First-principles data

Calculations on a (110)-oriented surface of cubic barium difluoride in Fm-3m (6.5 Å film) with HISS+SOC yield a valence band maximum below the vacuum level of 8.4 eV.

Calculations on a (001)-oriented surface of AuAlS2 in C2/c (11.7 Å film) with r²SCAN yield a valence band maximum below the vacuum level of 5.8 eV.

Calculations on a freestanding sheet of InGaSe2 in P3m1 (2 layers) with r2SCAN+D3(BJ) yield a valence band maximum below the vacuum level of 5.9 eV.

With r²SCAN, we obtain for the (100) surface of Si3C2Ge in Pmn21 (6.2 Å film) a valence band maximum below the vacuum level of 5.0 eV.

Calculations on a freestanding sheet of scandium oxide chloride in Pmmn (3 layers) with rVV10 yield a valence band maximum below the vacuum level of 8.4 eV.

Calculations on the (001) surface of PbSeO4 in P21/c (10.5 Å film) with rev-vdW-DF2 yield a valence band maximum below the vacuum level of 7.7 eV.

With WC, we obtain for the point defect I_Cl in a sheet of thallium(III) oxychloride (1 in 8) (remark: doubtful) a valence band maximum below the vacuum level of 7.1 eV.

Calculations on the (010) surface of Fr2Zn2Te3 in C2/m (11.2 Å film) with r2SCAN+D3(BJ) (remark: doubtful: the cell's symmetry or starting geometry may have kept it from a lower structure) yield a valence band maximum below the vacuum level of 4.1 eV.

With r2SCAN+rVV10, we obtain for a (11-20)-oriented surface of PbAl2ZrO6 in P-3m1 (3.4 Å film) a valence band maximum below the vacuum level of 5.2 eV.

With GGA-PBEsol, we obtain for the (100) surface of Ga5P3As2 in Imm2 (7.8 Å film) a valence band maximum below the vacuum level of 5.2 eV.

Calculations on a (010)-oriented surface of Mn2HfWO8 in Cmmm (3.5 Å film) with HSEsol (remark: not the ground state) yield a valence band maximum below the vacuum level of 8.2 eV.

Calculations on a (010)-oriented surface of RuBiSb in P2_1/c (13.6 Å film) with SCAN+rVV10 yield a valence band maximum below the vacuum level of 4.7 eV.

With vdW-DF-C09, we obtain for a (010)-oriented surface of Cs2CaClI3 in Immm (6.0 Å film) a valence band maximum below the vacuum level of 5.5 eV.

Calculations on the (110) surface of Fr3FeF6 in Fm-3m (13.5 Å film) with r²SCAN yield a valence band maximum below the vacuum level of 5.5 eV.

With r²SCAN, we obtain for a (010)-oriented surface of gallium(II) oxide in Immm (4.0 Å film) a valence band maximum below the vacuum level of 5.8 eV.

Calculations on a (100)-oriented surface of orthorhombic calcium metagermanate perovskite (10.6 Å film) with r2SCAN+rVV10 yield a valence band maximum below the vacuum level of 6.6 eV.